First-principles data

At the HSEsol level, the (001) surface of HfTa5Mo6 [Immm] (13.6 Å film) (remark: doubtful: it includes the strain energy of another functional's geometry) shows an E<sub>surf</sub> of 3.15 J/m².
At the HSE06 level, CaMg<sub>8</sub>Rh<sub>4</sub> [#139] shows a stiffness matrix element C44 of 21.70 GPa and a Poisson's ratio ν<sub>H</sub> in the Hill approximation of 0.309.
According to HSE06, IrCu2In3 [C2/m] has a cell volume per atom of 16.8 Å^3/atom.
According to HSE06, the CoSn<sub>8</sub>(10-10) surface [#189] (20.8 Å film) has a density of states within about 0.2 eV of the Fermi energy of 0.429 states/eV per atom.
According to PBEsol, Mg3HgO2S2 [C2] (remark: doubtful) has a direction-averaged optical dielectric constant of 5.210 and a directionally averaged long-wavelength refractive index of 2.283.
According to r2SCAN, the ordered Ge<sub>0.75</sub>Si<sub>0.25</sub>(010) surface [#26] (20.6 Å film, hydrogen-capped) has an ionisation energy of 4.29 eV.
According to LDA, a (10-10)-oriented slab of Mg<sub>5</sub>Bi (about 8 Å thick ({11-20} on the underlying hexagonal axes), with In for the outermost Mg) (remark: doubtful) has a density of states within about 0.2 eV of the Fermi energy of 0.386 states/eV per atom.
At the r2SCAN level, Si substituting for O (6-fold site) in hexagonal La2O3 [P-3m1] (5.56% Si) shows a total spin magnetic moment of the cell of 2 μB.